First-principles data

1. Pb2SnTiSe6 (Pmm2): SevenNet-0 (machine-learned potential) (remark: without LO-TO splitting) highest-frequency Γ mode without LO–TO splitting 382 cm^-1
2. V2SSe3 (P3m1): PBE+D3(BJ) density of states N(E) averaged over approximately E_F ± 0.2 eV 0.403 states/eV per atom, degree of spin polarisation around E_F -27.99 %, largest on-site spin moment 0.810 μ_B
3. Zr3NbTi4Si8 (Pmm2), +0.8% biaxial strain in the (001) plane: GGA-PBEsol density of states N(E) averaged over approximately E_F ± 0.4 eV 0.577 states/eV per atom
4. CaCd2 (I4/mmm): GGA-PBEsol lowest optical-branch frequency at the BZ center (negative for an imaginary mode) 100.8 cm^-1
5. SnZr2SiO8 (Cmm2): r2SCAN+rVV10 ΔE_f -2.98 eV per atom
6. ordered Mg0.5Zn0.5Se (R3m), P = 6 GPa: GGA-PBEsol computed energy band gap 1.89 eV
7. NaCl: r²SCAN computed energy band gap 5.99 eV; vs experimental value: band gap = 8.97 eV
8. Cs2LiOs2O6 (R-3): SevenNet-l3i5 (machine-learned potential) (remark: doubtful: it relaxed to a cell whose proportions differ from the given one's by over 8%; without LO-TO splitting) highest-frequency Γ mode without LO–TO splitting 563 cm^-1
9. Pd3Pt3Si2 (Pmmm): rSCAN computed energy band gap 0.00 eV
10. Hg2CdSTe2 (Imm2): GGA-PBEsol crystallographic density D_x 7.106 g cm⁻³, mean NN distance 2.693 Å, unit-cell parameter a 4.474 Å, lattice constant b 4.479 Å, c lattice constant 18.68 Å, ⟨d⟩ from the Cd site to its 4 NNs 2.687 Å
11. InTeI, sheet, +1.5% uniaxial strain along a shortest lattice vector: SevenNet-l3i5+D3(BJ) (machine-learned potential) total energy per atom referenced to zero strain 0.414 meV/atom, 2D uniaxial stress σ (positive in tension) 0.172 N/m
12. SnGeSi2O8 (P1), -1.5% equibiaxial strain in (001): GLLB-SC computed min. direct gap 6.155 eV